According to PET-OMat-S (machine-learned potential), Rh7In (space group Fm-3m) has a G_VRH of 112.5 GPa, an E_VRH of 288.4 GPa, an elastic stiffness coefficient c11 of 321.2 GPa, an elastic stiffness coefficient c12 of 169.6 GPa, an elastic stiffness coefficient c44 of 146.6 GPa and a Poisson's ratio (Hill) of 0.282.

At the HSE06 hybrid DFT level, BaSrMgS2I2 (space group Cmmm, no. 65) shows a ΔE relative to the I4mm configuration of 0.023 meV atom⁻¹.

According to r2SCAN meta-GGA, BaAgN (space group C2/c) (+2.4% uniaxial strain along [010], other dimensions held) has an average distance from each atom to its closest neighbor of 2.334 Å, a shortest Ba–neighbor distance in the first coordination shell of 2.770 Å and a maximum first-shell Ba–neighbour separation r_max of 3.001 Å.

At the HSE06 hybrid DFT level, Pt7Co (space group I4/mmm) (on the lattice of Rh7Co) shows a magnetization M of 0.00 Bohr magnetons per atom.

According to LDA (VWN), RuRhCo (space group Pmm2, no. 25) has a magnetization M of 0.52 Bohr magnetons per atom.

According to HSE06 hybrid DFT, Ni3P2 (space group P-4m2) (on the lattice of Rh3P2) has a N(E) within ~0.2 eV of EF of 0.454 states/eV per atom.

At the HSE06 hybrid DFT level, ordered Hf0.5Zr0.25Ti0.25N (space group Pmmm, no. 47) shows an incompressibility of 283 GPa.

At the HSE06 hybrid DFT level, Ag2CuSnSe4 (space group I-4, no. 82) (remark: doubtful: it includes the strain energy of another functional's geometry) shows a ΔEf of -0.27 eV per atom.